Compound	Symmetry	Method	Remark	Result
BeZnTe2	Pmn21, #31	r2SCAN+D3(BJ)-ATM	-	hole mass (harmonic mean over directions) 0.315 m_e
LiCdAs	P63mc, #186	r²SCAN	doubtful: the gap is so narrow that the bands may be inverted	hole mass (harmonic mean over directions) 0.123 m_e
ZnAl2SnO6	R3, #146	r²SCAN	-	hole mass (harmonic mean over directions) 2.016 m_e
InAlS3	C2/m, #12	r2SCAN+D3(BJ)	-	hole mass (harmonic mean over directions) 2.065 m_e
CuAl3P2Se2	P-4m2, #115	r²SCAN	-	hole mass (harmonic mean over directions) 0.672 m_e; shear modulus (Hill average) 38.60 GPa; Young's modulus (Hill average) 99.74 GPa; elastic constant C11 146.1 GPa; elastic constant C12 33.15 GPa
Zn5S2Te3	I-4m2	PBEsol+D3(BJ)	-	hole mass (harmonic mean over directions) 0.242 m_e
Ca3ZnO4	Cmmm	optB88-vdW	-	hole mass (harmonic mean over directions) 0.998 m_e; shear modulus (Hill average) 58.91 GPa; Young's modulus (Hill average) 152.5 GPa; Poisson's ratio (Hill average) 0.294; longitudinal speed of sound in a polycrystal 7.091 km/s
LaYO2BrI	Imm2	LDA	doubtful	hole mass (harmonic mean over directions) 0.839 m_e
YIn3GaN5	R3m, #160	AM05	-	hole mass (harmonic mean over directions) 0.445 m_e
NaC2Se2	C2/m	AM05	-	hole mass (harmonic mean over directions) 0.442 m_e
ZnGa2SnN4	I-4, #82	PBEsol	-	hole mass (harmonic mean over directions) 0.229 m_e; shear modulus (Hill average) 84.58 GPa; Young's modulus (Hill average) 217.3 GPa; elastic constant C11 234.9 GPa; elastic constant C12 138.0 GPa
GaSbO4	F-43m, #216	optB86b-vdW	doubtful	hole mass (harmonic mean over directions) 2.573 m_e
Zr4N4At3Br	Fmm2, #42	optB88-vdW	-	hole mass (harmonic mean over directions) 0.763 m_e
NaGeCl3	R3c, #161	r2SCAN+D3(BJ)-ATM	-	hole mass (harmonic mean over directions) 1.188 m_e
Ga4SiGeSe2	I-4, #82	PBEsol	-	hole mass (harmonic mean over directions) 0.128 m_e; shear modulus (Hill average) 33.29 GPa; Young's modulus (Hill average) 84.21 GPa; highest zone-centre vibration of the computed cell 385.3 cm⁻¹; energy of mixing from Ga2SiSe and Ga2GeSe in the I-42d structure 0.423 meV/atom; Poisson's ratio (Hill average) 0.265
TiMnRhSi	F-43m, #216	SCAN	-	hole mass (harmonic mean over directions) 0.427 m_e
Cd6MgS7	R3m, #160	AM05	-	hole mass (harmonic mean over directions) 0.390 m_e
Bi2VSbO8	I-4, #82	r²SCAN	-	hole mass (harmonic mean over directions) 1.264 m_e; highest zone-centre vibration of the computed cell 794.1 cm⁻¹
ZnTiN2	I-42d, #122	PBEsol	-	hole mass (harmonic mean over directions) 0.928 m_e; shear modulus (Hill average) 58.12 GPa; Young's modulus (Hill average) 156.6 GPa; elastic constant C11 218.5 GPa; elastic constant C12 139.7 GPa
Hg2Pb2TeSe3	Fmm2, #42	MGGAC	doubtful	hole mass (harmonic mean over directions) 0.805 m_e
ZnCN2	R-3m, #166	PBEsol	doubtful	hole mass (harmonic mean over directions) 0.864 m_e
KHSe	I4mm, #107	rev-vdW-DF2	-	hole mass (harmonic mean over directions) 0.898 m_e
Ti3Pt3GeSi2	Imm2	r²SCAN	-	hole mass (harmonic mean over directions) 0.675 m_e
Y2Ga2AlAs5	R3m	PBEsol	-	hole mass (harmonic mean over directions) 0.260 m_e
LiInSi2O6	C222, #21	PBEsol	doubtful	hole mass (harmonic mean over directions) 2.451 m_e
Pb2HfZrO6	Imm2	PBEsol+U	-	hole mass (harmonic mean over directions) 1.267 m_e
Cu2GaAlTe2Se2	C2, #5	HLE16	-	hole mass (harmonic mean over directions) 0.457 m_e
Tl2HfZrS4Cl2	Pm, #6	HISS	doubtful	hole mass (harmonic mean over directions) 0.634 m_e
Mg2Cd3S3Se2	R3m, #160	r2SCAN+rVV10	-	hole mass (harmonic mean over directions) 0.425 m_e
TeSe3O8	Pm, #6	PBEsol	-	hole mass (harmonic mean over directions) 1.816 m_e
SrCdO2	Pnma, #62	r²SCAN	-	hole mass (harmonic mean over directions) 1.464 m_e
BaCa3Se4	P63/mmc	PBEsol	-	hole mass (harmonic mean over directions) 0.394 m_e; shear modulus (Hill average) 29.79 GPa; Young's modulus (Hill average) 74.08 GPa; elastic constant C11 80.95 GPa; elastic constant C12 29.35 GPa